## WCo2Al3 (P4/mmm)
LDA results
remark: without LO-TO splitting
maximum zone-center phonon frequency (no LO-TO splitting): 398 cm-1

## Hf-Cr-Mn-Fe compound Hf₂CrMn₂Fe (C2/m)
GGA-PBEsol results
remark: without LO-TO splitting
maximum zone-center phonon frequency (no LO-TO splitting): 346 cm-1

## zirconium tin oxide (Zr₃SnO₈) (P4̄3m)
GGA-PBEsol results
remark: without LO-TO splitting
maximum zone-center phonon frequency (no LO-TO splitting): 701 cm-1

## Pd-Al compound PdAl₂ (Fm3̄m)
PET-MAD-S 1.6 (machine-learned potential) results
remark: without LO-TO splitting
maximum zone-center phonon frequency (no LO-TO splitting): 273 cm-1